Calculated properties

Q: What does r²SCAN give for the (01-1) surface of Sr4La5In5Ta2O24 (P1)?
A: The surface energy is 1.1 J/m2.

Q: What does r²SCAN give for the tetragonal Ce2 K1 Li1 O5(102) surface (I4/mcm)?
A: The surface energy is 0.7 J/m2.